Simulation summary

TlIn5Se8 (C2/m); r2SCAN+rVV10; formation energy from the elements: -0.67 eV atom⁻¹
CsAuHg (Cmcm); r2SCAN+rVV10; formation energy from the elements: -0.20 eV atom⁻¹
Nb<sub>4</sub>NiP (I422); DFT-r2SCAN; formation energy from the elements: -0.60 eV atom⁻¹
KMoSe<sub>2</sub> (P-1); DFT-r2SCAN; formation energy from the elements: -0.80 eV atom⁻¹
Ti2O (I41/amd); DFT-r2SCAN; formation energy from the elements: -1.89 eV atom⁻¹
BAsS4 (I-4); DFT-r2SCAN; formation energy from the elements: -0.20 eV atom⁻¹
Li13Cr5O18 (C2/c); r2SCAN+U; formation energy from the elements: -2.15 eV atom⁻¹
Fe<sub>7</sub>Pt (Im-3m); DFT-r2SCAN; formation energy from the elements: -0.12 eV atom⁻¹